NaCa2MgPd2Cd4 (space group P4/mbm)
functional: r2SCAN
net magnetic moment: 0.00 μB/atom

cubic Pd4CdAl3 (space group Im-3m)
functional: PBEsol
net magnetic moment: 0.00 μB/atom

monoclinic Tm2S3 (space group P2_1/m)
functional: r2SCAN
remark: 4f moments left out
net magnetic moment: 0.00 μB/atom

orthorhombic SrNbO3F (space group Cmc2_1)
functional: r2SCAN
net magnetic moment: 0.00 μB/atom

tetragonal ordered NaAgBr1.5Cl0.5 (space group P4/mmm)
functional: r2SCAN
net magnetic moment: 0.00 μB/atom

PdAu2O4 (space group Cmmm)
functional: r2SCAN
net magnetic moment: 0.00 μB/atom

orthorhombic Zn2AlSbSe2 (space group Imm2)
functional: HSE06
net magnetic moment: 0.00 μB/atom

orthorhombic LaV2B6 (space group Immm)
functional: r2SCAN
net magnetic moment: 0.00 μB/atom

orthorhombic MoMnB2 (space group Amm2)
functional: r2SCAN
net magnetic moment: 0.00 μB/atom

trigonal AgScMo2O8 (space group P-3m1)
functional: r2SCAN
net magnetic moment: 0.00 μB/atom

tetragonal ScRhH (space group P4/mmm)
functional: r2SCAN
net magnetic moment: 0.00 μB/atom

monoclinic ScNbO3F2 (space group Pc)
functional: r2SCAN
net magnetic moment: 0.00 μB/atom

Heusler LaAg2In
functional: r²SCAN+rVV10
net magnetic moment: 0.00 μB/atom

Dy3CuGeSe7 (space group P63)
functional: r2SCAN
remark: 4f moments left out
net magnetic moment: 0.00 μB/atom

Sr2ZnTeO6 (space group I4/m)
functional: HSE06
net magnetic moment: 0.00 μB/atom

tetragonal Y2CuO2 (space group I4/mmm)
functional: r2SCAN
net magnetic moment: 0.00 μB/atom

ScCuSn (space group P63mc)
functional: HSE06
net magnetic moment: 0.00 μB/atom

orthorhombic Cs2Pt3Se4 (space group Fmmm)
functional: r²SCAN+rVV10
net magnetic moment: 0.00 μB/atom

K2CuNbS4 (space group C2)
functional: r2SCAN
net magnetic moment: 0.00 μB/atom

hexagonal ZnIn2S4 (space group P6_3mc)
functional: HSE06+D3
net magnetic moment: 0.00 μB/atom

hexagonal Zr2AlB2 (space group P-6m2)
functional: r2SCAN
net magnetic moment: 0.00 μB/atom

tetragonal ThAsPo (space group P4/nmm)
functional: r²SCAN+rVV10
net magnetic moment: 0.00 μB/atom

orthorhombic MgCuIn (space group Pnma)
functional: LDA
net magnetic moment: 0.00 μB/atom

tetragonal ordered K0.5Na0.5AlSe2 (space group P4/mcc)
functional: r²SCAN+rVV10
net magnetic moment: 0.00 μB/atom